Calculated properties

crystal	space group	functional	result
Sm3Co4Ge13	Pm-3n	DFT-r2SCAN	mean Bader basin volume (Sm) 17.0 Å³; mean Bader basin volume (Co) 12.8 Å³; mean Bader basin volume (Ge) 18.2 Å³
CrTi2(PO4)3	C2/c	r²SCAN+U	mean Bader basin volume (Cr) 11.9 Å³; mean Bader basin volume (Ti) 7.3 Å³; mean Bader basin volume (P) 2.8 Å³; mean Bader basin volume (O) 15.4 Å³
AgAuGa2S4	I-4	DFT-r2SCAN	mean Bader basin volume (Ag) 21.3 Å³; mean Bader basin volume (Au) 24.9 Å³; mean Bader basin volume (Ga) 12.5 Å³; mean Bader basin volume (S) 24.8 Å³
Na2LiTlBr4	Cmcm	r²SCAN+rVV10	mean Bader basin volume (Na) 9.6 Å³; mean Bader basin volume (Li) 3.6 Å³; mean Bader basin volume (Tl) 32.1 Å³; mean Bader basin volume (Br) 41.4 Å³
Ni4SiB	Pnma	DFT-r2SCAN	mean Bader basin volume (Ni) 10.1 Å³; mean Bader basin volume (Si) 10.5 Å³; mean Bader basin volume (B) 7.2 Å³
Fr4CrS4	P42/nmc	r²SCAN+rVV10	mean Bader basin volume (Fr) 44.2 Å³; mean Bader basin volume (Cr) 10.2 Å³; mean Bader basin volume (S) 36.9 Å³
RhCu3Al6	Pnnm	DFT-r2SCAN	mean Bader basin volume (Rh) 32.9 Å³; mean Bader basin volume (Cu) 18.4 Å³; mean Bader basin volume (Al) 9.8 Å³
NbCoAl5	P4/mmm	DFT-r2SCAN	mean Bader basin volume (Nb) 19.3 Å³; mean Bader basin volume (Co) 29.2 Å³; mean Bader basin volume (Al) 11.6 Å³